Calculated properties

amorphous Ge9Se50Te41 by r2SCAN with HSE06's shift (remark: a learned potential made the glass) => RI at 1550 nm 3.608